DFT results

Q: What does r²SCAN give for ZrMnZn3Cu intermetallic (R3m, #160)?
A: The formation energy is -0.2 eV/atom.

Task: estimate the HSE result for MgCo5Ga4 (P4/mmm) (remark: doubtful: it includes the strain energy of another functional's geometry).
Answer: formation energy 0.0 eV/atom

Q: What does r2SCAN+rVV10 give for the (001) surface plane of MoNi2 intermetallic (I4/mmm, #139) (slab thickness = 10.7 Å)?
A: The density of states within about 0.2 eV of the Fermi level is 0.997 states/eV per atom.

Q: What does HSE give for the (100) surface of LaAg4Al2 (I4/mmm) (10.4 Å film) (remark: doubtful)?
A: The density of states within about 0.2 eV of the Fermi level is 0.406 states/eV per atom.

Task: estimate the HISS+SOC result for the (010) surface of Ba4Bi2S (C2/m) (9.6 Å film).
Answer: ionization energy 2.2 eV

Task: estimate the TM result for a Ge dopant on a P site in CsNaPH (P3m1, #156) (x_Ge = 16.7%).
Answer: net spin moment of the cell 1 μB and largest spin moment on one atom 0.288 μB

Task: estimate the B3PW91 result for a Sn dopant on an As site in Rb5AgAs2 (rubidium silver arsenide) (R-3m, #166) (sublattice concentration 1/8) (remark: doubtful).
Answer: computed widest gap near the Fermi level 0.931 eV and computed gap between filled and empty levels 0.931 eV

Task: estimate the r2SCAN+rVV10 result for a Pd dopant on an Ir site in LaCuIrGe2 (lanthanum copper iridium germanide) (I-4m2, #119) (sublattice concentration 1/5).
Answer: density of states within about 0.4 eV of the Fermi level 0.567 states/eV per atom

Task: estimate the GGA-PBEsol result for Mg6Ir2Ag intermetallic (P-3m1, #164).
Answer: density of states within about 0.2 eV of the Fermi level 0.427 states/eV per atom, shear modulus (Hill average) 30.52 GPa, Young's modulus (Hill average) 81.88 GPa, elastic constant C11 161.0 GPa, elastic constant C12 66.36 GPa and elastic constant C13 40.38 GPa

Q: What does HSE12s give for HfZr2S2Te2Se2 (Cm, #8) (remark: doubtful: it includes the strain energy of another functional's geometry)?
A: The energy of mixing from HfZr2S2Se4 and HfZr2S2Te4 in the Cm structure is 5.209 meV/atom.

Task: estimate the PET-OMAD-S (machine-learned potential) result for a Rb dopant on a K site in B1 potassium hydride (sublattice concentration 1/16).
Answer: substitution energy 0.1 eV

Task: estimate the r²SCAN result for a neutral vacancy on the Ga sublattice (4-fold site) in Ca2Pd4Ga3Sb (calcium palladium gallium antimonide) (P-4m2, #115) (30-atom simulation cell).
Answer: mean outward shift of the defect site's first shell of neighbours 0.162 Å and largest shift of a host atom 0.179 Å